Calculated properties

Crystal, System, Functional, Remark, Result
"methylated amorphous SiO2 (a model of SiOCH), with 2.8 Si-CH3 and 1.4 OH per nm², carrying the product of O-H* + Ru(tmm)(CO)3 → O-Ru(CO)3(tmm·H)*", "H2 adsorbed, 1.45 nm² cell", transition-state theory on HSE06-D3(BJ)//r2SCAN+rVV10, not checked against measurements; one patch of a glass that a learned potential made; the precursor's own reaction is doubtful; the slab may have a lower form, log10 of the molecular desorption rate constant in s⁻¹ at 150 °C 12.7; log10 of the molecular desorption rate constant in s⁻¹ at 250 °C 12.7; log10 of the molecular desorption rate constant in s⁻¹ at 350 °C 12.7; log10 of the molecular desorption rate constant in s⁻¹ at 450 °C 12.6
hydroxylated monoclinic ZrO₂(1̄11) with 4.5 bridging OH nm⁻², "reaction [C5H13O2Si]* + Ru(EtCp)2 → EtCp* + [C5H13O2Si]Ru(EtCp)* (Ru(EtCp)2 = bis(ethylcyclopentadienyl)ruthenium) at a full inhibitor layer of trimethoxy(propyl)silane (bound by Si(nPr)(OMe)3 + H* → SiC5H13O2* + CH4O; 2.3 per nm²), 1.33 nm² cell, gas at 10 Pa", transition-state theory on ωB97M-V//r2SCAN+rVV10, "not checked against measurements; from a constrained structure, not a true saddle; with estimated vibrations", "log10 of the first-order rate constant for reaction of the adsorbed species, in s⁻¹, at 250 °C -37.4"
hydroxylated monoclinic HfO₂(1̄11) with 2.3 terminal and 2.3 bridging OH/nm², "reaction O-H* + HfCp2Me2 → O-Hf(C5H5)2Me* + CH4 (first ligand exchange), 1.31 nm² cell", rev-vdW-DF2//r2SCAN+rVV10, r2SCAN+rVV10 missed its lab check on barriers, "activation barrier from the adsorbed state 0.36 eV; transition-state energy relative to the separated reactants -0.55 eV; reverse barrier from the adsorbed products 2.05 eV; energetic span δE, max(Ej − Ei) with state j after state i, desorption included 0.36 eV"
gas-phase dissociative electron attachment e⁻ + Fe(CO)3(SMe2) → Fe(CO)3⁻ + Me2S, -, r2SCAN-D4//ωB97X-D3(BJ), not checked against measurements; a ground state's spin is unsure, thermodynamic energy threshold E_thr at 0 K -0.51 eV
singly coordinated O bonded to one Hf near the a-HfO₂/monolayer WSe₂ interface, "1.2 Å into the amorphous HfO2 from interface 1, total charge 0, reaction: O-H + H′2 → O-H′ + HH′", HSE06+D3(BJ), one path at one site in one model; not checked against measurements, energy of reaction (final minus initial state) 0.00 eV
gas-phase reaction SiCl3(NHiPr) → SiHCl3 + HN=CMe2, -, transition-state theory on ωB97M-V//PBE0-D3(BJ), not checked against measurements, log10 of the HPL rate constant k∞ in s⁻¹ at 200 °C -18.3; log10 of the HPL rate constant k∞ in s⁻¹ at 300 °C -12.8; log10 of the HPL rate constant k∞ in s⁻¹ at 400 °C -9.0
gas-phase dissociative electron attachment e⁻ + GeF4(OMe2) → GeF4⁻ + Me2O, -, PBE0-D3(BJ)//ωB97X-D3(BJ), not checked against measurements, thermodynamic energy threshold E_thr at 0 K -1.10 eV
bare Cu(111), "C atom (bonded to 3 H and Si) of intact adsorbed SiH3Me, coverage 1.14 per nm²", RPBE ΔSCF on r2SCAN+rVV10 geometries, not checked against measurements, "core-level C 1s binding-energy shift (relative to C bonded to 3 H and Si in gaseous SiH3Me, after adding the adsorbate-free surface's work function) -1.74 eV"
monocation [Ce(OH)₂(H₂O)₅]⁺ in water solution, "distorted capped trigonal prismatic, doublet", ωB97M-V/SMD//B3LYP-D4 with no outer waters, -, orbital energy of the HOMO -8.102 eV; lowest virtual orbital energy εL (possibly a diffuse state) 0.303 eV; continuum solvation free energy ΔG_solv -512.0 kJ/mol; electric dipole moment μ (centre-of-mass origin) 21.41 D
interstitial Cu in amorphous Ge₂As₃Se₅, "charge 0, mean over cells' lowest sites", HSE06 on r2SCAN geometries, not checked against measurements; a learned potential made the glass; the guest binds to a flaw of the glass in some cells; charge or spin leaves the guest in some cells, solution energy referenced to the isolated Cu atom -2.83 eV
Si₀.₅Ge₀.₅(001) 2×1 surface with spectator H adatoms away from the reaction site, "reaction Si2H6(g) → SiH3* + SiH3* (dissociative adsorption) at the two atoms of one dimer (bare Si and bare Si), 2.46 nm² cell", RPBE//r2SCAN+rVV10, r2SCAN+rVV10 missed its lab check on barriers; one random arrangement of the alloy, "activation barrier from the adsorbed state 0.52 eV; transition-state energy relative to the separated reactants 0.83 eV; activation energy of the reverse reaction 2.66 eV; Ea,overall (largest energy increase from any state to a later one) 0.83 eV"
"In-Ga-Zn oxide (amorphous, 3:1:1 metal atomic ratio)", "random atom, defect-free", LAK ΔSCF on r2SCAN geometries, not checked against measurements; a learned potential made the glass, "average O 1s binding energy shift of the 5 O atoms coordinated by 3 In, with respect to the O average in the defect-free film -0.42 eV; ΔBE(O 1s) vs. the defect-free film's O mean, avg. of the 7 sites bonded to 3 In + 1 Ga 0.29 eV; average O 1s binding energy shift of the 4 O atoms coordinated by 4 In, with respect to the O average in the defect-free film -0.06 eV; Zn 2p core-level shift (CLS) averaged over 8 sites and referenced to the mean Zn binding energy in the defect-free film -0.10 eV; Zn 2p binding energy minus its mean over Zn atoms in the defect-free film, lowest of 8 sites -0.31 eV; Eb(Zn 2p, highest of 8 sites) − Eb(Zn 2p, defect-free film mean) 0.09 eV"
Ir_6 cluster on the clean GaN(101̄0) surface, unreacted with the surface, rev-vdW-DF2, "the same calculation in r2SCAN+rVV10 missed its lab check; a larger cell may hold a lower, longer shape; rests on an intact structure that is metastable against reacting with the surface; the flat form isn't level", energy of the heaped or upright form less the flat-lying form 0.25 eV
the reaction O2* → 2 O* on Si-terminated tetragonal MoSi2(112) precovered with 7.3 O per nm², 1.24 nm² cell, RPBE//rev-vdW-DF2, not checked against measurements; the surface itself rearranges; the layer rearranges into a lower form than its reference; an adsorbed state may be short-lived; it may split as it lands; the layer has a lower arrangement that the search missed; may include a further rebuilding of the surface, ΔE_rxn (species adsorbed separately) -5.59 eV
complexation reaction [Al(H₂O)₆]³⁺ + C₄H₂O₄²⁻ = [Al(C₄H₂O₄)(H₂O)₄]⁺ + 2 H₂O in water, "ligand, in any protonation state: maleate", LC-ωPBE-D3(BJ)/SMD//B3LYP-D4 with no outer waters, the same calculation in ωB97M-V/SMD missed its lab check; the method's mean absolute error on like measurements is 8.8 log units, log stability constant (log₁₀ K) at 25 °C 21.9
dissociation step *CH₂C(C)CCCH → *CH₂C(C)C + *CHC on the (101̄5) facet of Ru, -, rev-vdW-DF2, -, "stretched C–C distance of the dissociating bond in the transition state 2.02 Å; rigid-slab imaginary frequency at the first-order saddle point, given as a positive number 183 1/cm; net atomic Bader charges summed over the adsorbate in the transition state -1.66 e; change in forward activation energy on including zero-point energy -0.04 eV"